Calculated properties

| Compound | Symmetry | System | Functional | Remark | Result |
|---|---|---|---|---|---|
| GaMoSb | No. 107 | - | GGA-PBEsol | doubtful | room-temperature resistivity 40.6 μΩ·cm |
| Al5Sb3As2 | Cm | +2.25% biaxial strain in the (001) plane, other dimensions held | GGA-PBEsol | - | minimum optical phonon frequency ω_min at the Γ point (imaginary modes negative) 60.09 1/cm |